Task: estimate the r²SCAN+D4 result for monoclinic Ga₃AlP₂As₂ (Cm, no. 8) (+1.5% strain applied along the [001] axis) (remark: without LO-TO splitting).
Answer: highest optical phonon frequency at Γ 437 cm⁻¹

Task: estimate the SCAN result for tetragonal CoPd intermetallic (P4/mmm, no. 123) (remark: doubtful: it includes the strain energy of another functional's geometry).
Answer: E_f 0.0 eV/atom

Q: What does DFT (PBEsol) give for tetragonal NaLaHf₂O₆ (sodium lanthanum hafnium oxide) (P4/mmm, no. 123)?
A: The calculated band gap is 3.6 eV.

Q: What does DFT (PBE) give for rhombohedral barium titanate (R3m, no. 160) (uniaxial ε_[0001] = -1.5%, ε⊥ = 0)?
A: The ⟨dNN⟩ is 2.061 Å, the shortest Ba–neighbor distance in the first coordination shell is 2.787 Å and the first-shell Ba bond distance (max.) is 2.938 Å.

Q: What does DFT (PBEsol) give for CuSn4 (Ccce)?
A: The incompressibility is 62 GPa.

Q: What does PET-MAD-S 1.6 (machine-learned potential) give for La3Pb (Pm-3m)?
A: The G_Hill is 10.60 GPa, the E_VRH is 29.43 GPa, the elastic stiffness coefficient c11 is 52.26 GPa, the elastic stiffness coefficient c12 is 39.36 GPa, the elastic stiffness coefficient c44 is 14.79 GPa and the νH is 0.388.

Q: What does r2SCAN meta-GGA give for Pt2NI (P-4m2)?
A: The E_f is 0.6 eV/atom.

Q: What does DFT (PBE) give for cubic KSrHfBiO₆ (F-43m, no. 216) (+0.75% (111) biaxial strain) (remark: doubtful)?
A: The effective mass of electrons is 0.35 m0.